* VSn2S5Se (Cm), nanosheet, 2L: vdW-DF (remark: doubtful) work function φ 6.13 eV
* Pt2PdTe6, slab model of the (11-20) surface, thickness ≈ 10 Å, indexed as {10-10} in the underlying hexagonal cell, S substituted for the outermost Te: r2SCAN work function φ 5.60 eV
* VPd2Cu, slab model of the (110) surface, thickness ~8 Å, Li replacing the outermost Cu atoms: HSE06 work function φ 3.83 eV
* CaNi2SiAs(100) slab (I4mm), 4.0 Å thick film: r²SCAN+rVV10 work function φ 4.09 eV
* ordered In0.25Ga0.75Se, substitutional Ge impurity at the Ga site (site 3 of 3) in a sheet, 1 out of 12: r²SCAN+rVV10 (remark: doubtful) work function φ 4.37 eV
* Pd4AuSn (C2/m), (110) surface, 10.7 Å film: HSE06 work function φ 4.70 eV
* ordered Sn0.5Ge1.5C(11-20) slab (P3m1), 5.4 Å thick film: HSE06 work function φ 4.56 eV
* Cu2STe (P4mm), sheet, 3 layers: r²SCAN+D3(BJ) (remark: doubtful) work function φ 6.30 eV